DFT results

Compound, Space group, Theory, Work function Φ [eV]
Ta2WGa2 (211) surface, P4/mbm, DFT-r2SCAN, 4.55
Sc3Si5 (20-21) surface, P-62m, DFT-PBEsol, 4.06
HfTaN (210) surface, P4/nmm, DFT-PBEsol, 3.52
Na2Hf3Te6 (10-1) surface, C2/m, r²SCAN+rVV10, 3.86